{"compound": "Cu₂STe₂Ti", "space_group": "No. 12", "system": "constrained to the Cu₂ZrSTe₂ lattice", "method": "HISS+SOC", "calculated bandgap energy [eV]": 0.9}
{"compound": "Cl", "space_group": "No. 87", "method": "HSE06+D3", "remark": "doubtful: two programs disagree under rVV10", "calculated bandgap energy [eV]": 4.2}